DFT results

Hf₂Fe₂IrRhAl₂ in P4̄m2
functional: HSE06
volume: 14 Å³/atom

RuPt₂O₆ in P3̄1m
functional: LDA
magnetic moment: 0.2 μB/atom

HfPdSi(0 0 1) in Pnma, 11.3 Å film
functional: PBEsol
surface energy: 2.6 J/m2

Ga2Al2N3P in R3m, Sc substituting for Al (3-fold site), 1 in 8
functional: HSE06
density of states within about 0.4 eV of the Fermi level: 0.043 states/eV per atom

AgAuSn in F4̄3m, neutral Sn-on-Ag antisite (Sn(Ag)), 24-atom cell, from the pure elements
functional: MACE-MPA-0 (machine-learned potential)
formation energy: -0.3 eV

PtPdTe₃S, Ni dopant on a Pt site (Ni(Pt)) in a sheet, 1 in 4
functional: HSE06
remark: doubtful
work function: 4.4 eV

CdI2-type SiS₂ in P3̄m1, Nb dopant on a Si site (Nb(Si)), 6.25% Nb
functional: DD-r2SCANH
remark: doubtful: the cells may differ in a second way, such as a distortion that only some of them made, so their differences needn't come from the stated change
calculated widest gap near the Fermi level: 1.294 eV
calculated gap between filled and empty levels: 1.294 eV

InGaZnO<sub>4</sub> in R3m, substitutional Er on the In site, 1 in every 4 substituted
functional: r2SCAN0
calculated gap between filled and empty levels: 4.329 eV
net spin moment of the cell: 3 μB
largest spin moment on one atom: 2.943 μB

CaPtN in P42/mmc, neutral Ca vacancy, 24-atom cell, from the pure elements
functional: PBEsol
formation energy: 3.8 eV

RhNi₂Te₆(112̄0) in P3̄1m, 13.4 Å film
functional: optPBE-vdW
remark: doubtful: it includes the strain energy of another functional's geometry
surface energy: 0.6 J/m2

Bi3AsS3 in P21/m, neutral As vacancy, 28-atom cell, from the pure elements
functional: r2SCAN
formation energy: 1.6 eV

La₃RhSe₂ in I4/mmm
functional: PET-MAD-S 1.6 (machine-learned potential)
elastic constant C44: 23.69 GPa
Poisson's ratio (Hill average): 0.299
longitudinal speed of sound in a polycrystal: 3.911 km/s
transverse speed of sound in a polycrystal: 2.093 km/s
elastic Debye temperature: 229.9 K

Ti₃AuH₃ in Pm3̄n, neutral Au vacancy (V(Au)), 28-atom cell, from the pure elements
functional: PET-MAD-S 1.6 (machine-learned potential)
formation energy: 3.0 eV

ordered ScCu₂Al₂.₅Ga₀.₅ in Cmmm
functional: r2SCAN
density: 4.898 g/cm³
mean distance to the nearest neighbour: 2.572 Å
lattice constant a: 5.199 Å
lattice constant b: 8.959 Å
lattice constant c: 7.987 Å
mean distance from Al to its 8 nearest neighbours: 2.544 Å

Ge₆Si₅C in Cm
functional: r2SCAN
volume: 20 Å³/atom

BaZrNb2O8 in P-3m1
functional: WC
remark: doubtful: it includes the strain energy of another functional's geometry
formation energy: -3.0 eV/atom

KPO₂F₂ in Pnma, Si dopant on a P site (Si(P)), 1 in 4
functional: PBEsol
substitution energy: 1.1 eV

Pb₄SnSSe₄(112̄0) in R3m, 8.5 Å film
functional: r2SCAN
electron affinity: 3.3 eV

Ba₃LaTi₄O₁₂ in P4/mmm, Cs dopant on a Ba site (Cs(Ba)) (site 2 of 3), 1 in 6
functional: HSE12
remark: doubtful: the cells may differ in a second way, such as a distortion that only some of them made, so their differences needn't come from the stated change
density of states within about 0.4 eV of the Fermi level: 0.114 states/eV per atom

ScAg2In in Fm-3m, neutral In-on-Ag antisite, 64-atom cell, from the pure elements
functional: WC
remark: doubtful: it includes the strain energy of another functional's geometry
formation energy: 0.1 eV

CrFeSi in F4̄3m
functional: r2SCAN
calculated band gap: 0.0 eV

Ba₅GaSi₂ in Fmmm, La dopant on a Ba site (La(Ba)) (13-fold site), 1 in 20
functional: PET-OMAD-S (machine-learned potential)
substitution energy: -0.2 eV

SiO2 in I-42d, Li substituting for Si, 12.5% Li
functional: LDA
net spin moment of the cell: 3 μB
largest spin moment on one atom: 0.585 μB

K2NiF4-type Ca₂SiO₄ in I4/mmm, S dopant on an O site (S(O)) (next to 2 Si), 1 in 20
functional: r2SCAN+rVV10
substitution energy: 6.6 eV